Computed values

| crystal | symmetry | system | functional | reciprocal of the direction-averaged inverse hole effective mass [m_e] | strain energy per atom [meV atom⁻¹] | σ (uniaxial, tension positive) [GPa] |
|---|---|---|---|---|---|---|
| gallium aluminum arsenide Ga2AlAs3 | I-4m2 | uniaxial ε_[100] = +2.25%, ε⊥ = 0 | r²SCAN | 0.158 | 5.092 | 3.087 |